First-principles data

formula & case & theory & result \\
\hline
post-reaction complex of the ligand exchange MoH2(O)Cl2 + AlH3 → MoH3(O)Cl + AlH2Cl in the gas phase & multiplicity: singlet & ωB97X-V & molybdenum–chlorine distance for the bond that the reaction cleaves 4.34 Å; Mo–Cl Mayer BO (bond cleaved in the reaction) 0.00; aluminum–hydrogen distance for the bond that the reaction cleaves 3.62 Å; Al–H Mayer BO (bond cleaved in the reaction) 0.00; distance between the Mo and H atoms that become bonded in the reaction 1.68 Å; bond order (Mayer) of the Mo–H bond formed on going from reactants to products 0.88 \\
entrance-channel complex of the gas-phase MoO(NH2)3Cl + NH3 → MoO(NH2)4 + HCl protolysis & multiplicity: singlet & ωB97X-D3(BJ) & molybdenum–chlorine distance for the bond that the reaction cleaves 2.55 Å; Mo–Cl Mayer BO (bond cleaved in the reaction) 0.75; hydrogen–nitrogen distance for the bond that the reaction cleaves 1.02 Å; H–N Mayer BO (bond cleaved in the reaction) 0.95; distance between the Mo and N atoms that become bonded in the reaction 2.35 Å; bond order (Mayer) of the Mo–N bond formed on going from reactants to products 0.39 \\